Calculated properties

Calculations on the etch step F(g) → F (on its neighbour Si), with the surface's Si-Si parted (the first reaction of F• near the Si-Si back bond of (*Si)2SiCl2; once the site has reacted with 1 Cl2) on Si(111), with one Cl on each top Si atom (1.15 nm² cell) with rev-vdW-DF2//r2SCAN+rVV10 (remark: not checked against measurements; an adsorbed atom starts beneath the surface; includes the strain of a crowded layer) yield an energy of reaction, separated reactants to product of -3.73 eV.
Calculations on the reaction O-H* + MoO2Cl2 → O-MoO2Cl* + HCl at a full inhibitor layer of (dimethylamino)trimethylsilane (bound by SiMe3(NMe2) + H* → SiC3H9* + C2H7N; 3.9 per nm²) on a-Ta2O5 (4.7 OH/nm²) (1.27 nm² cell) with optB88-vdW//r2SCAN+rVV10 (remark: not checked against measurements; one patch of a glass that a learned potential made; the slab has a lower form) yield an overall reaction energy, separated reactants to separated products of 1.15 eV.
Calculations on the surface reaction PF2O_ads → PFO_ads + F_ads on single-crystal Ru(0001) with RPBE//rev-vdW-DF2 (remark: not checked against measurements) yield a reaction energy with each species adsorbed separately of 0.22 eV.
With optB88-vdW//rev-vdW-DF2, we obtain for the reaction Mo((CH3)3CN)2(N(CH3)2)2(NH3)* → Mo((CH3)3CN)2(HN(CH3)2)(N(CH3)2)(NH2)* on Mo/N-terminated β-Mo2N(001) (remark: this method puts whole depositions too far uphill; the program warned about an electronic state) a reaction energy with each species adsorbed separately of 0.06 eV.
Calculations on the reaction MoF* + H* → Mo* + HF* on Mo(110) with rev-vdW-DF2 (remark: this method puts whole depositions too far uphill) yield a reaction energy with each species adsorbed separately of 1.84 eV.
Calculations on the reaction Si-O + H2 → Si-H + H-O of one molecule with one Si-O bond in fluorosilicate glass (SiOF) with 7% F (modelled as Si36F8O68) (mean over 3 typical bonds) with rev-vdW-DF2 on r2SCAN+rVV10 geometries (remark: the same calculation in r2SCAN+rVV10 missed its lab check on reaction energies; the glass is a bond-switching model) yield an energy of the product minus that of the free molecule plus the empty glass of 1.14 eV.
Calculations on the reaction Ru(PhEt)(Et-chd) → Ru(PhEt)* + Et-chd* (Ru(PhEt)(Et-chd) = (1-ethyl-1,4-cyclohexadiene)(ethylbenzene)ruthenium) at a full inhibitor layer of aniline (bound by aniline → C6H6N* + ½ H2; 4.5 per nm²), less one molecule per cell, on pristine (100) surface of TiN (1.78 nm² cell) with rev-vdW-DF2//r2SCAN+rVV10 (remark: not checked against measurements; its electronic state is in doubt) yield an E(adsorbed products) − E(separated reactants) of -0.63 eV.
With RPBE//rev-vdW-DF2, we obtain for cleavage of chlorine from surface-bound SiHCl2, with SiHCl and Cl both staying adsorbed, on tetragonal WSi2(112) terminated by silicon (remark: not checked against measurements) a reaction energy with each species adsorbed separately of -0.28 eV.
Calculations on SiCl3N(C(CH3)(NCH3))(CH3)* → SiCl2N(C(CH3)(NCH3))(CH3)* + Cl* on the Ni/Si-terminated NiSi(111) surface with r2SCAN+rVV10//rev-vdW-DF2 (remark: not checked against measurements; a lower, chelated state may have been missed) yield a reaction energy with each species adsorbed separately of -1.95 eV.
Calculations on the reaction RuCp2 → Ru(C5H5)* + C5H5* (RuCp2 = bis(cyclopentadienyl)ruthenium) on hydroxylated m-ZrO2(-111) surface (4.5 bridging OH/nm²) (1.33 nm² cell) with ωB97M-V//r2SCAN+rVV10 (remark: not checked against measurements) yield an E(adsorbed products) − E(separated reactants), with the surface annealed of 0.57 eV.
With r2SCAN+rVV10//rev-vdW-DF2, we obtain for the reaction iPr-amd* → CH3CH(CH3)NC(CH2)NCH(CH3)CH3* + H* on Si-terminated NiSi2(111) (iPr-amd: N,N'-diisopropylacetamidinate) (remark: not checked against measurements) a reaction energy with each species adsorbed separately of -0.20 eV.
Calculations on the cleavage of surface-bound SiCl2N(C(CH3)(NCH3))(CH3) into SiClN(C(CH3)(NCH3))(CH3) and Cl adsorbates on MnP-type RhSi(011) with silicon termination (lattice constants b < a < c) with rev-vdW-DF2 (remark: not checked against measurements) yield a reaction energy with each species adsorbed separately of -0.55 eV.
Calculations on the reaction Ti(C6H6)* → Ti* + C6H6* on Si-terminated C54-TiSi2(111) with rev-vdW-DF2 (remark: this method puts whole depositions too far uphill) yield a reaction energy with each species adsorbed separately of 1.49 eV.
Calculations on the loss of one H atom from adsorbed SiH3CH2CHCH2 to the Co/Si-terminated CoSi(100) surface, leaving SiH2CH2CHCH2* and H* with optB88-vdW//rev-vdW-DF2 (remark: not checked against measurements) yield a reaction energy with each species adsorbed separately of -0.35 eV.
Calculations on the reaction O-H* + Ge2H6 → O-GeH2(GeH3)* + H2 on amorphous Si2N2O with 1.7 NH2, 3.4 OH and 3.4 NH per nm² (1.18 nm² cell) with ωB97M-V//r2SCAN+rVV10 with a CCSD(T) cluster correction (remark: not checked against measurements; its edge-sharing tetrahedra may be unusually reactive; one patch of a glass that a learned potential made; the slab has a lower form) yield an E(adsorbed products) − E(separated reactants) of -0.32 eV, an overall reaction energy, separated reactants to separated products of -0.26 eV and a desorption energy E_des of the gas-phase product of 0.06 eV.
Calculations on the reaction O-H* + Hf(NEtMe)4 → O-Hf(NEtMe)3* + HNEtMe (Hf(NEtMe)4 = tetrakis(ethylmethylamido)hafnium) on a-MoO3 with 4.1 OH/nm² (Mo native oxide model) (1.46 nm² cell) with optB88-vdW//r2SCAN+rVV10 (remark: not checked against measurements; one patch of a glass that a learned potential made) yield an E(adsorbed products) − E(separated reactants) of -2.93 eV, an overall reaction energy, separated reactants to separated products of -2.14 eV and a desorption energy E_des of the gas-phase product of 0.78 eV.
With optB88-vdW//rev-vdW-DF2, we obtain for the surface reaction CCCH2CH(O)O_ads → CCCH2CHO_ads + O_ads on single-crystal W(110) (remark: not checked against measurements) a reaction energy with each species adsorbed separately of -0.77 eV.
Calculations on the reaction AlHI* → AlH* + I* on Al-terminated Al3Ti(110) with RPBE//rev-vdW-DF2 (remark: this method puts whole depositions too far uphill) yield a reaction energy with each species adsorbed separately of 0.21 eV.
Calculations on the formation of NH2* and HI* from NH3* and I* on the nitrogen-terminated (10-11) facet of ε-TaN with rev-vdW-DF2 (remark: not checked against measurements) yield a reaction energy with each species adsorbed separately of 1.29 eV.
With r2SCAN+rVV10//rev-vdW-DF2, we obtain for the reaction Al(CH3)2* + RhF6* → Al(CH3)2F* + RhF5* on Rh(111) (remark: this method puts whole depositions too far uphill; the energy of spin polarization is rev-vdW-DF2's; the slab's lower magnetic state isn't used) a reaction energy with each species adsorbed separately of -3.04 eV.
With rev-vdW-DF2, we obtain for cleavage of SiF3N(CH3)2* into N(CH3)2* and SiF3* on IrSi(011) terminated by Si (axis convention b < a < c) (remark: not checked against measurements) a reaction energy with each species adsorbed separately of -0.77 eV.
Calculations on the reaction MoCl* + H* → Mo* + HCl* on Si-terminated Mo3Si(110) with RPBE//rev-vdW-DF2 (remark: this method puts whole depositions too far uphill) yield a reaction energy with each species adsorbed separately of 1.79 eV.
With r2SCAN+rVV10//rev-vdW-DF2, we obtain for breakdown of CH3N(CH3)CHC(CH3)(O)O already adsorbed on copper (111) into CH3N(CH)CH3* and CH3C(O)O* (remark: not checked against measurements) a reaction energy with each species adsorbed separately of -0.55 eV.
With ωB97M-V//r2SCAN+rVV10, we obtain for the reaction C11H19O2* + H* → Hthd at a full inhibitor layer of 2,2,6,6-tetramethyl-3,5-heptanedione (enol) (bound by Hthd + NH2* → C11H19O2* + NH3; 1.7 per nm²) on amorphous Si3N4 with 4.3 NH2 and 4.3 NH per 100 Å² of surface (1.16 nm² cell) (remark: r2SCAN+rVV10 missed its lab check on layers' densities and losses; its edge-sharing tetrahedra may be unusually reactive; one patch of a glass that a learned potential made; the slab has a lower form) an energy of reaction to the separated products of 4.27 eV.